Simulation summary

At the r²SCAN+rVV10 level, a surface Si atom (bonded to 3 O, and to F of the adsorbate; 1.7 Å below the adsorbate-free surface's top heavy atom) beside reacted XeF2 (split into FXe (on O) and F (on Si)) on am-SiO2 with a surface OH concentration of 4.1 per nm² (coverage 0.69 × 10¹⁴ cm⁻²) (remark: one small patch, and a learned potential made the glass; the surface is metastable, as it has a lower form; other products may be lower) shows a smallest bond length d(Si–O) of 1.60 angstrom, a longest Si–O bond length of 1.62 angstrom and an interatomic distance of the Si-F bond (substrate to adsorbate) of 1.60 angstrom.